DFT results

Q: What does r2SCAN on HSE06 geometries give for the V(O)–Ba(Hf) center in monoclinic hafnium dioxide (space group P21/c) (charge -3, spin 1/2, on the O site with 3 Hf at a mean 2.08 Å, about C1 symmetry, nucleus: O with 4 Hf at 2.13 to 2.23 Å, 5.32 Å from the atom with the most spin) (remark: in a test radical the isotropic part was over 25% off the all-electron value)?
A: The ¹⁷O isotropic hyperfine coupling constant is -9.80 MHz and the uniaxial hyperfine constant b of the oxygen-17 nucleus (A∥ = a + 2b) is -0.89 MHz.

Q: What does r2SCAN on HSE06 geometries give for Na on Mg's site next to Ti on Mg's site in MgO (space group Fm-3m) (charge -1, spin 1, about C2v symmetry, nucleus: O with 6 Mg at 2.10 to 2.11 Å, 4.69 Å from the atom with the most spin, mean of 4 alike) (remark: in a test radical the isotropic part was over 25% off the all-electron value)?
A: The ¹⁷O isotropic hyperfine coupling constant is -0.51 MHz and the uniaxial hyperfine constant b of the oxygen-17 nucleus (A∥ = a + 2b) is -0.13 MHz.

Task: estimate the PBEsol on HSE06 geometries result for the Li(i)–N(O) center in beta-gallia (charge +1, spin 1/2, on the O site with 3 Ga at a mean 1.87 Å, about C1 symmetry, nucleus: O with 3 Ga at 1.81 to 1.94 Å, 2.94 Å from the atom with the most spin).
Answer: ¹⁷O isotropic hyperfine coupling constant -3.02 MHz, uniaxial hyperfine constant b of the oxygen-17 nucleus (A∥ = a + 2b) -6.17 MHz, ¹⁷O C_Q 6.06 MHz and local spin population from Voronoi analysis 0.037 electrons

Task: estimate the DD-PBE0 on HSE06 geometries result for a Na(Al) center in corundum (aluminium oxide) (charge 0, spin 1, about C1 symmetry, nucleus: O with 4 Al at 1.84 to 2.05 Å, 2.77 Å from the atom with the most spin).
Answer: ¹⁷O isotropic hyperfine coupling constant -1.76 MHz, uniaxial hyperfine constant b of the oxygen-17 nucleus (A∥ = a + 2b) -1.58 MHz, ¹⁷O C_Q 1.67 MHz and local spin population from Voronoi analysis 0.018 electrons

Task: estimate the PBEsol on HSE06 geometries result for Cr on Ti's site in rutile TiO2 (space group P42/mnm) (charge +1, spin 1/2, about C1 symmetry, nucleus: O with 1 Cr at 1.84 Å and 2 Ti at 2.01 to 2.06 Å, 1.84 Å from the atom with the most spin).
Answer: ¹⁷O isotropic hyperfine coupling constant 2.86 MHz, uniaxial hyperfine constant b of the oxygen-17 nucleus (A∥ = a + 2b) -8.39 MHz, ¹⁷O C_Q -2.57 MHz and local spin population from Voronoi analysis 0.015 electrons

Task: estimate the HSE06 result for Na on Zn's site next to a vacancy of O in wurtzite ZnO (space group P63mc) (charge 0, spin 1/2, about Cs symmetry, nucleus: O with 4 Zn at 1.94 to 1.99 Å, 1.94 Å from the atom with the most spin, mean of 2 alike) (remark: this charge is never the stable one).
Answer: ¹⁷O isotropic hyperfine coupling constant -21.6 MHz, uniaxial hyperfine constant b of the oxygen-17 nucleus (A∥ = a + 2b) -4.11 MHz, ¹⁷O C_Q -0.82 MHz, electric field gradient asymmetry parameter 0.16, local spin population from Voronoi analysis 0.027 electrons and s-orbital spin population in the atom's PAW sphere 0.003 electrons

Task: estimate the DD-PBE0 on HSE06 geometries result for Mn on Zr's site in monoclinic ZrO2 (space group P21/c) (charge 0, spin 3/2, about C1 symmetry, nucleus: O with 1 Mn at 1.84 Å and 2 Zr at 2.10 to 2.18 Å, 1.84 Å from the atom with the most spin).
Answer: ¹⁷O isotropic hyperfine coupling constant 0.67 MHz, uniaxial hyperfine constant b of the oxygen-17 nucleus (A∥ = a + 2b) 4.66 MHz, ¹⁷O C_Q -4.72 MHz and local spin population from Voronoi analysis 0.023 electrons

Q: What does DD-PBE0 on HSE06 geometries give for the Y(Zr)–La(Hf) center in HfZrO4 (hafnium zirconate) (space group Pc) (polar orthorhombic phase, Hf and Zr in alternate (001) planes, charge -1, spin 1/2, about C1 symmetry, nucleus: O with 2 Hf at 2.13 to 2.20 Å, 1 Zr at 2.27 Å and 1 O at 2.28 Å, with the most spin) (remark: this charge is never the stable one; the defect's images may have set the spin's place)?
A: The ¹⁷O isotropic hyperfine coupling constant is -52.7 MHz, the uniaxial hyperfine constant b of the oxygen-17 nucleus (A∥ = a + 2b) is -85.5 MHz, the ¹⁷O C_Q is -8.18 MHz and the local spin population from Voronoi analysis is 0.537 electrons.

Q: What does r2SCAN on HSE06 geometries give for the V(La)–Hf(La) center in hexagonal lanthanum(III) oxide (space group P-3m1) (charge +1, spin 1/2, about C1 symmetry, nucleus: O with 4 La at 2.41 to 2.68 Å, 3.61 Å from the atom with the most spin) (remark: a lower, rearranged state exists; in a test radical the isotropic part was over 25% off the all-electron value)?
A: The ¹⁷O isotropic hyperfine coupling constant is -4.89 MHz and the uniaxial hyperfine constant b of the oxygen-17 nucleus (A∥ = a + 2b) is -4.52 MHz.

Q: What does HSE06 give for the Zn(Ga)–W(In) center in InGaZnO4 (indium gallium zinc oxide) (space group P2/m) (Ga and Zn ordered in rows, charge 0, spin 1, on the In site with 6 O at a mean 2.19 Å, about Cs symmetry, nucleus: O with 1 Zn at 2.02 Å, 1 W at 2.03 Å and 2 In at 2.21 to 2.23 Å, 2.03 Å from the atom with the most spin, mean of 2 alike) (remark: sensitive to the k-mesh)?
A: The ¹⁷O isotropic hyperfine coupling constant is -1.92 MHz, the uniaxial hyperfine constant b of the oxygen-17 nucleus (A∥ = a + 2b) is -2.44 MHz, the ¹⁷O C_Q is 0.89 MHz, the electric field gradient asymmetry parameter is 0.51, the local spin population from Voronoi analysis is 0.046 electrons and the spin-up minus spin-down p occupation in the atom's PAW sphere is 0.001 electrons.

Q: What does r2SCAN on HSE06 geometries give for Zr on Y's site next to a vacancy of O in cubic Y2O3 (space group Ia-3) (charge 0, spin 1/2, on the Y site with 6 O at a mean 2.28 Å, about C1 symmetry, nucleus: O with 4 Y at 2.23 to 2.30 Å, 4.28 Å from the atom with the most spin) (remark: in a test radical the isotropic part was over 25% off the all-electron value)?
A: The ¹⁷O isotropic hyperfine coupling constant is -9.22 MHz and the uniaxial hyperfine constant b of the oxygen-17 nucleus (A∥ = a + 2b) is -2.80 MHz.

Q: What does PBEsol on HSE06 geometries give for the O(i)–S(O) center in alpha-quartz silicon dioxide (space group P3221) (charge +1, spin 1/2, about C1 symmetry, nucleus: O with 2 Si at 1.61 to 1.62 Å, 2.98 Å from the atom with the most spin)?
A: The ¹⁷O isotropic hyperfine coupling constant is -5.25 MHz, the uniaxial hyperfine constant b of the oxygen-17 nucleus (A∥ = a + 2b) is -3.96 MHz, the ¹⁷O C_Q is -4.99 MHz and the local spin population from Voronoi analysis is 0.025 electrons.

Q: What does HSE06 give for a Ru(Sn) center in rutile stannic oxide (charge +1, spin 3/2, about D2h symmetry, nucleus: O with 3 Sn at 2.04 to 2.08 Å, 3.79 Å from the atom with the most spin, mean of 4 alike)?
A: The ¹⁷O isotropic hyperfine coupling constant is -2.39 MHz, the uniaxial hyperfine constant b of the oxygen-17 nucleus (A∥ = a + 2b) is -0.58 MHz, the ¹⁷O C_Q is 6.74 MHz, the electric field gradient asymmetry parameter is 0.22, the local spin population from Voronoi analysis is 0.013 electrons and the s-orbital spin population in the atom's PAW sphere is 0.001 electrons.

Task: estimate the r2SCAN on HSE06 geometries result for the H(i)–Al(Si) center in hafnon (hafnium orthosilicate) (charge -1, spin 1/2, about C1 symmetry, nucleus: O with 1 Si at 1.64 Å and 2 Hf at 2.10 to 2.32 Å, 1.92 Å from the atom with the most spin) (remark: this charge is never the stable one; in a test radical the isotropic part was over 25% off the all-electron value).
Answer: ¹⁷O isotropic hyperfine coupling constant -62.0 MHz and uniaxial hyperfine constant b of the oxygen-17 nucleus (A∥ = a + 2b) -21.3 MHz

Task: estimate the r2SCAN on HSE06 geometries result for Mn on Ti's site in tetragonal SrTiO3 (space group I4/mcm) (charge 0, spin 3/2, about C1 symmetry, nucleus: O with 1 Ti at 1.91 Å, 1 Mn at 1.96 Å and 3 Sr at 2.68 to 2.77 Å, 1.96 Å from the atom with the most spin) (remark: some of the distortion may be the host's own; its structure isn't quite that of the measured centre; in a test radical the isotropic part was over 25% off the all-electron value).
Answer: ¹⁷O isotropic hyperfine coupling constant -0.67 MHz and uniaxial hyperfine constant b of the oxygen-17 nucleus (A∥ = a + 2b) 1.48 MHz

Task: estimate the HSE06 result for the V(O)–La(Zr) center in zircon-type ZrSiO4 (charge 0, spin 1/2, about Cs symmetry, nucleus: O with 1 Si at 1.63 Å and 2 Zr at 2.13 to 2.34 Å, 3.3 Å from the atom with the most spin, mean of 2 alike) (remark: this charge is never the stable one).
Answer: ¹⁷O isotropic hyperfine coupling constant -4.09 MHz, uniaxial hyperfine constant b of the oxygen-17 nucleus (A∥ = a + 2b) -1.75 MHz, local spin population from Voronoi analysis 0.021 electrons, s-orbital spin population in the atom's PAW sphere 0.001 electrons and spin-up minus spin-down p occupation in the atom's PAW sphere 0.007 electrons